{"compound": "bare Ru(0001)", "system": "reaction [C4H9S]* + RuCp2 → C5H5* + [C4H9S]Ru(C5H5) (RuCp2 = bis(cyclopentadienyl)ruthenium) at a full inhibitor layer of butanethiol (bound by BuSH → C4H9S* + ½ H2; 5.7 per nm²), 1.57 nm² cell", "method": "r²SCAN+rVV10", "remark": "not checked against measurements", "reaction energy (from the separated reactants to the separated products) [eV]": 2.93}